## Cd3SSe2 [Cc, no. 9]
Stillinger-Weber (force field) results
energy difference ΔE with respect to the Imm2 ordered configuration: -0.125 meV per atom